Ir (space group Fm-3m), adsorbed atomic F on the (111) surface, unreconstructed, with the B step (close-packed, with a triangular microfacet), on the vicinal (332) surface with terraces 12.5 Å wide, one F per 8.1 Å of step, with F in the terrace's middle, bonded to 2 Ir of the terrace; PBEsol (remark: not checked against measurements; on a coarse k-mesh; may be a saddle); energy above its best site in the terrace's middle (the lower of its 2 distinct values) 0.22 eV; energy above its best site in the terrace's middle (the higher of its 2 distinct values) 0.25 eV